Simulation summary

formula & space group & case & theory & remark & result \\
\hline
wurtzite GaN & P6$_3$mc & Na dopant on a Ga site (NaGa), net spin 1 μB at charge -1 and 0 μB at charge -2 & HISS & such values missed their lab check & vertical PL energy, conduction band electron captured by the defect at q = -1 1.66 eV; E$_{abs}$ for electron photoemission to the conduction band from q = -2 (vertical) 3.09 eV; vertical PL energy, valence band hole captured by the defect at q = -2 0.97 eV; vertical excitation energy from the VBM to the defect level, initial charge state -1 2.40 eV \\
monoclinic HfO$_2$ & P2$_1$/c & Te dopant on an O site (TeO), on the O site with 3 Hf neighbours at a mean 2.08 Å, net spin 1 μB at charge +1 and 0 μB at charge 0 & DD-r2SCAN & it has rearranged away from the named sites; one charge is never the lowest (negative U); the host also self-traps holes; such values missed their lab check & vertical PL energy, valence band hole captured by the defect at q = 0 2.09 eV; vertical excitation energy from the VBM to the defect level, initial charge state +1 4.25 eV \\
4H-SiC & - & H interstitial defect (H$_\text{i}$), net spin 1 μB at charge 0 and 0 μB at charge -1, in a metastable form at charge -1 & DD-r2SCAN & one charge is never the lowest (negative U); such values missed their lab check & vertical PL energy, conduction band electron captured by the defect at q = 0 1.42 eV; E$_{abs}$ for electron photoemission to the conduction band from q = -1 (vertical) 2.80 eV; vertical PL energy, valence band hole captured by the defect at q = -1 0.71 eV; vertical excitation energy from the VBM to the defect level, initial charge state 0 2.08 eV \\
beta-Ga$_2$O$_3$ & C2/m & vacancy–H defect pair (V$_\text{O}$–H$_\text{i}$), on the O site with 3 Ga neighbours at a mean 1.91 Å, net spin 1 μB at charge +2 and 0 μB at charge +1, in a metastable form at charge +2 & HSE06 & one charge is never the lowest (negative U); the pair isn't bound at some charges; such energies were too low in their lab check & vertical PL energy, conduction band electron captured by the defect at q = +2 2.73 eV \\
β-Si$_3$N$_4$ & - & Os dopant on a Si site (OsSi), net spin 1 μB at charge -1 and 0 μB at charge -2, in a metastable form at charge -1 & r2SCAN & one charge is never the lowest (negative U); the spin is unsure; such energies were too low in their lab check & vertical PL energy, conduction band electron captured by the defect at q = -1 2.69 eV; E$_{abs}$ for electron photoemission to the conduction band from q = -2 (vertical) 4.14 eV; vertical PL energy, valence band hole captured by the defect at q = -2 0.85 eV; vertical excitation energy from the VBM to the defect level, initial charge state -1 2.30 eV \\
InGaZnO$_4$ & P2/m & vacancy–vacancy defect pair (VGa–VO), with its cations ordered, on the O site with 2 Ga + 2 Zn neighbours at a mean 1.99 Å, net spin 1 μB at charge 0 and 0 μB at charge -1 & HSE06 & such energies were too low in their lab check & vertical PL energy, conduction band electron captured by the defect at q = 0 0.69 eV; E$_{abs}$ for electron photoemission to the conduction band from q = -1 (vertical) 2.68 eV; vertical PL energy, valence band hole captured by the defect at q = -1 0.34 eV; vertical excitation energy from the VBM to the defect level, initial charge state 0 2.33 eV \\
alpha-quartz SiO$_2$ & P3$_2$21 & vacancy–vacancy defect pair (VO–VSi), net spin 0 μB at charge +2 and 1 μB at charge +1, in a metastable form at charge +1 & HISS & one charge is never the lowest (negative U); such values missed their lab check & vertical PL energy, conduction band electron captured by the defect at q = +2 1.86 eV; E$_{abs}$ for electron photoemission to the conduction band from q = +1 (vertical) 6.95 eV; vertical PL energy, valence band hole captured by the defect at q = +1 2.02 eV; vertical excitation energy from the VBM to the defect level, initial charge state +2 7.12 eV \\
monoclinic ZrO2 & P21/c & Si on Zr's site, net spin 1 μB at charge -1 and 0 μB at charge -2 & DD-r2SCAN & a lower electronic state was found; the host also self-traps holes; such values missed their lab check & vertical PL energy, valence band hole captured by the defect at q = -2 4.24 eV \\
c-Si & - & Se–O defect pair (Se$_\text{Si}$–O$_\text{i}$), net spin 1 μB at charge +1 and 0 μB at charge 0 & HISS & such values missed their lab check & vertical PL energy, conduction band electron captured by the defect at q = +1 0.09 eV; E$_{abs}$ for electron photoemission to the conduction band from q = 0 (vertical) 0.19 eV; vertical PL energy, valence band hole captured by the defect at q = 0 1.23 eV; vertical excitation energy from the VBM to the defect level, initial charge state +1 1.33 eV \\
bixbyite In$_2$O$_3$ & Ia-3 & Ni dopant on an In site (NiIn), on the In site with 6 O neighbours at a mean 2.18 Å, net spin 1 μB at charge 0 and 2 μB at charge -1 & HISS & such values missed their lab check & vertical PL energy, conduction band electron captured by the defect at q = 0 0.63 eV; E$_{abs}$ for electron photoemission to the conduction band from q = -1 (vertical) 3.08 eV \\